DFT results

TiIrGe [P-6m2], under uniaxial strain of -0.75% in the [0001] direction by r²SCAN => frequency of the lowest Γ-point optical mode (negative values denote imaginary frequencies) 113.5 cm-1
In4GaPAs4 [R3m] by PBEsol => frequency of the lowest Γ-point optical mode (negative values denote imaginary frequencies) 32.49 cm-1
MoSi₄C₅ [P3m1] by GFN1-xTB (tight binding) => frequency of the lowest Γ-point optical mode (negative values denote imaginary frequencies) 82.57 cm-1
BaPbSO6 [P312] by vdW-DF2 => frequency of the lowest Γ-point optical mode (negative values denote imaginary frequencies) 57.52 cm-1